Computed values

| compound | space group | functional | remark | theoretical band gap [eV] |
|---|---|---|---|---|
| CsZnSb | P63/mmc | r2SCAN+rVV10 | - | 0.76 |
| monoclinic RbHg2O2 | C2/m | HSE06 | - | 1.98 |
| monoclinic LiPbNdIrO6 | P2_1 | HSE06 | 4f levels left out | 1.63 |
| orthorhombic FeBr2 | Pnnm | HSE06+D3 | - | 3.58 |